Calculated properties

compound; case; method; remark; adsorption energy of the intact molecule, negative when bound [eV]
amorphous SiO2 surface bearing 4.1 OH groups per nm²; "MoO2Cl2 adsorbed on a full inhibitor layer of phenylphosphonic acid (bound by PhPO3H2 + OH* → PC6H6O3* + H2O; 3.4 per nm²), less one molecule per cell,, 1.45 nm² cell"; r2SCAN+rVV10; "not checked against measurements; one patch of a glass that a learned potential made; the slab has a lower form"; -1.38
bare NiSi(010) surface, indexed in Pnma with b as the shortest axis; "MoCl5 adsorbed on a full inhibitor layer of (dimethylamino)trimethylsilane (bound by SiMe3(NMe2) → SiC5H14N* + ½ H2; 0.9 per nm²), 1.13 nm² cell"; rev-vdW-DF2//r2SCAN+rVV10; "not checked against measurements; includes a rearrangement of the surface; the slab has a lower form"; -3.36
bare TiN(100); "diethylzinc adsorbed on a full inhibitor layer of butanethiol (bound by BuSH → C4H9S* + ½ H2; 5.6 per nm²), less one molecule per cell,, 1.78 nm² cell"; rev-vdW-DF2//r2SCAN+rVV10; "not checked against measurements; the reference layer relaxed to a lower form"; -0.43
amorphous HfO2 surface bearing 6.7 OH groups per nm²; "tris(cyclopentadienyl)lanthanum adsorbed on a full inhibitor layer of (dimethylamino)trimethylsilane (bound by SiMe3(NMe2) + H* → SiC3H9* + C2H7N; 2.5 per nm²), 1.19 nm² cell"; ωB97M-V//r2SCAN+rVV10; "not checked against measurements; one patch of a glass that a learned potential made"; -1.30